DFT results

Calculations on the reaction SiH3Cl(g) → SiH2Cl* + H* (dissociative adsorption; SiH2Cl goes to the Sn atom and H to the Ge atom) at neighbouring atoms of two dimers in one row (bare Ge and bare Sn) on clean Ge(001)-(2×1) (2.56 nm² surface cell) with r2SCAN+rVV10 yield a r(Si-Sn), bond formed, in the product geometry of 2.57 angstrom and a r(H-Ge), bond formed, in the product geometry of 1.54 angstrom.
Calculations on the C_N–Y_Al pair in 2H-AlN (charge 0, spin 1/2, about C3v symmetry, nucleus: Y with 4 N at 2.16 to 2.98 Å and 1 C at 2.22 Å, part of the defect, 2.22 Å from the atom with the most spin) with HSE06 (remark: the isotropic part lacks core polarization) yield a ⁸⁹Y HFC principal value (smallest in magnitude) of -121 MHz, an intermediate-magnitude principal value of the ⁸⁹Y hyperfine tensor of -121 MHz and a ⁸⁹Y principal hyperfine coupling constant (largest in magnitude) of -159 MHz.
With r2SCAN on HSE06 geometries, we obtain for the F_O–Ga_Zr pair in baddeleyite (ZrO2) (charge +1, spin 1/2, on the O site with 3 Zr at a mean 2.09 Å, about C1 symmetry, nucleus: Zr with 7 O at 2.04 to 2.33 Å, 2.33 Å from the atom with the most spin) (remark: a lower, rearranged state exists) a ⁹¹Zr quadrupole coupling constant C_Q of -36.3 MHz and an atomic spin population (Voronoi partitioning) of -0.012 electrons.
Calculations on the point defect Ta_i in cristobalite-like GeSe2 [I-42d] with HSE06 yield a shortest Ta–Se separation, defect charge +3 of 2.53 angstrom, a shortest Ta–Se separation, defect charge +2 of 2.45 angstrom, a shortest Ta–Se separation, defect charge +1 of 2.46 angstrom, a shortest Ta–Se separation, defect charge 0 of 2.49 angstrom, a shortest Ta–Se separation, defect charge -2 of 2.51 angstrom and a shortest Ta–Se separation, defect charge -3 of 2.51 angstrom.
With r2SCAN+rVV10, we obtain for 2H-WS2 (P63/mmc) with C on 2.08% of the S sites (7.7×10²⁰ cm⁻³) (bulk layered crystal, periodic array of neutral dopants, at the undoped r2SCAN+rVV10 lattice) (remark: not checked against measurements) a mean Δa/a_0 (free cell) of -0.086 %, a c-axis strain ε_c for an unconstrained cell of -0.290 %, a lattice strain perpendicular to the c axis upon cell relaxation of 0.015 %, a fractional lattice constant change divided by dopant number density of -1.13 Å³ and a calculated band gap change due to dopant-induced lattice strain alone of -0.015 eV.
With RPBE, we obtain for WC [P-6m2] (WC-type structure, in shear on (11-22) along [11-2-3], other stresses relaxed) a τ_true(γ = 21%) of 48.4 GPa, a τ_true(γ = 24.5%) of 52.1 GPa, a τ_true(γ = 28%) of 53.5 GPa and a τ_true(γ = 31.5%) of 51.7 GPa.
Calculations on the reaction Y-O-H* + ZrCl4 → Y-O-ZrCl3* + HCl (next cycle's ligand exchange; following O-H* + YCp3 → O-Y(C5H5)2* + CpH and then O-Y(C5H5)2* + H2O → O-Y(C5H5)(OH)* + CpH and then O-Y(C5H5)(OH)* + H2O → O-Y(OH)2* + CpH; the grafted Y is bonded to three O and one OH of the surface) on α-cristobalite SiO2(101) with 4.9 single silanols per nm² (1.63 nm² cell) with RPBE//r2SCAN+rVV10 (remark: not checked against measurements; a surface group had already gained or lost an atom, unlike in the equation; the starting fragment isn't quite the equation's) yield an energy of reaction ΔE_r (reactants and products both separated) of 0.01 eV, a reaction energy ΔE at the best site sampled, with reactants and products at infinite separation of -0.38 eV, an energy change on going from infinitely separated reactants to surface-bound products, before any desorb of -0.18 eV and an E_des of the gas-phase product of 0.19 eV.
Calculations on Hf in place of one Si atom in the top plane of the Si-terminated hexagonal MoSi2(10-11) surface with r2SCAN+rVV10 on rescaled rev-vdW-DF2 geometries (remark: the same calculation in rev-vdW-DF2 missed its lab check on pure metals) yield an E_sub (Hf replacing Si, solid Hf and Si as references) of -0.13 eV and an impurity segregation energy, E(this site) − E(same site type 4.5 Å deep) of -1.56 eV.
Calculations on an added W atom in V2N [P-31m] (having taken the site of one V, which it pushed off) with r2SCAN yield a net Bader charge of tungsten of -0.10 e, an atomic magnetic moment of tungsten of 0 Bohr magnetons, a relaxation volume ΔV_rel of 17.3 Å³, a d_min(W-N) of 2.04 angstrom and a d_min(W-V) of 2.60 angstrom.
With r2SCAN, we obtain for interstitial O near the interface of amorphous ZrO2 on amorphous Al2O3 (5.5 Å into the amorphous Al2O3 from interface 1, bonded to 2 Al + 1 O at charge 0, bonded to 4 Al at charge -2, Fermi level at the VBM of amorphous ZrO2, against O2 molecules) (remark: one site in one model; includes a wider rearrangement of the stack; not converged with the cell's size; not checked against measurements) a formation energy (q = 0) of 1.25 eV.
With r2SCAN+rVV10, we obtain for a gain peak (mostly the bend of NH bonded to two Si; the higher in wavenumber of 2 such) in the infrared difference spectrum (after less before, reacting groups only, field normal to the surface, 20 cm-1 line width) of the step N-H* + SiHCl3 → N-SiHCl2* + HCl on (0001) face of beta-Si3N4 carrying 6.0 NH2 sites and 6.0 NH sites per nm² (cell area 1.5 nm²) (remark: not checked against measurements; the product may have lower forms) a ΔI_IR gained per cell (equal-height single line) of 92 km/mol.
Calculations on an F atom (in ClF2; bonded to Cl; accepting an H bond from O) of reacted ClF3 (split into ClF2 (on O and Zn) and F (on Zn)) on hydroxylated wurtzite ZnO(0001), with 5.6 bridging OH per nm² (coverage 0.92 per nm²) with HSE06 ΔSCF on r2SCAN+rVV10 geometries (remark: its lab check passed, but had no case like this; the slab has an unscreened polarization field; the slab's own field lowers the top's lines by roughly 0.2 eV against the substrate's; other products may be lower; less sure, as electrons probably drifted into a level that the hole pulls down) yield a F 1s binding energy (referenced to the vacuum level of the adsorbate-free surface, calibrated to one measured line) of 688.07 eV.
Calculations on the F2/GaAs(110) adsorption system with a bare substrate (coverage 0.74 per nm², reacted: split into F (on As) and F (on Ga), 1 F-F bond opened) with r2SCAN+rVV10 (remark: this method missed its lab check) yield an energy of reactive adsorption from the gas phase, negative for exothermic adsorption of -6.23 eV.
Calculations on an O vacancy with added N near the interface of amorphous HfO2 on amorphous InGa3Zn2O8 (2.0 Å into the amorphous HfO2 from interface 1) with TASK (remark: one site in one model; the defect moves or rebonds away from this site; includes a wider rearrangement of the stack; the same calculation in HSE06 missed its lab check) yield a defect level (+5/+4) above E_V of a-InGa3Zn2O8 of 1.27 eV.
Calculations on one adsorbed manganese atom at a step with a triangular microfacet (B type) on the (111) surface of aluminum with r2SCAN+rVV10 (remark: the adatom is metastable, as it's lower once it enters or rearranges the surface) yield a distance to the nearest Al atom at the step's foot of 2.56 angstrom and an absolute value of the Hirshfeld magnetic moment at the step's foot of 4.08 Bohr magnetons.
Calculations on the reaction RuO(cymene)* → Ru(cymene)* + O* on Ru(10-15) precovered with 8.9 O per nm² (1.69 nm² cell, cymene: p-cymene) with optB88-vdW//rev-vdW-DF2 (remark: the same calculation in rev-vdW-DF2 missed its lab check on clean surfaces' barriers; the layer rearranges into a lower form than its reference; the layer has a lower arrangement that the search missed; the search may have missed a lower arrangement of the layer) yield a reverse activation barrier from the separately adsorbed products of 1.04 eV.